According to hybrid DFT (HSE06), As substituting for S (site 2 of 3) in Hg2Zn2S3Se [Pm] (1 in 12) has a calculated largest spacing between adjacent energy levels near the Fermi level of 0.974 eV and a calculated energy of the lowest unoccupied state relative to the highest occupied state of 0.000 eV.